{"formula": "As2 Li2 O8 Th5", "sg": "I4/mmm, no. 139", "xc": "r²SCAN", "D_calc [g/cm3]": 8.83, "formation energy with respect to competing phases [meV atom⁻¹]": 1, "cohesive energy [eV per atom]": 6.94}
{"formula": "VReO6", "sg": "I4", "xc": "r²SCAN, of the electrons alone, at long wavelengths", "refractive index n": 2.872, "n_max − n_min": 1.242}
{"formula": "O5 Sb1 V1", "sg": "Cmcm, no. 63", "xc": "HSE", "theoretical minimum direct band gap [eV]": 3.33}
{"formula": "Mn1 O4 Sb2", "sg": "P42/mbc, no. 135", "xc": "r²SCAN", "volume per atom [Å³/atom]": 16.3}
{"formula": "NaLaHgSe3", "sg": "R3m", "xc": "DD-r²SCANH with spin-orbit coupling", "theoretical VBM–CBM gap [eV]": 1.63}
{"formula": "As2 Cs1 Cu4", "sg": "R-3m, no. 166", "xc": "r²SCAN", "net magnetization [μ_B/atom]": 0.00}
{"formula": "BiO(IO3) (bismuth oxide iodate)", "sg": "P21, no. 4", "xc": "HSE", "theoretical minimum direct band gap [eV]": 4.36}
{"formula": "Pd1 Ra2", "sg": "Pa-3, no. 205", "xc": "r²SCAN", "theoretical VBM–CBM gap [eV]": 0.00}
{"formula": "ThOs3Al2", "sg": "P6/mmm", "xc": "r²SCAN", "remark": "the magnetic order is undecided", "maximum local magnetic moment [μ_B]": 0.53, "spontaneous magnetization [T]": 0.00, "abs(P(EF)) [%]": 0.0, "energy by which FM order is favored over the best competing order [meV per magnetic atom]": -2}
{"formula": "C1 Mg3 Th1", "sg": "Cmcm, no. 63", "xc": "GGA-PBEsol", "D_calc [g/cm3]": 4.93, "total density of states (TDOS) at EF [per eV per atom]": 0.46}
{"formula": "beta-lead monoxide", "xc": "r²SCAN+rVV10", "lowest Γ-point optical vibrational wavenumber [cm-1]": 57, "highest Γ-point phonon frequency including LO–TO splitting [cm-1]": 534, "mean polar phonon frequency [cm-1]": 75}
{"formula": "Mg1 P4 Sr1 Zn4", "sg": "P21/m, no. 11", "xc": "r²SCAN, of the electrons alone, at long wavelengths", "refractive index n": 3.206, "n_max − n_min": 0.064}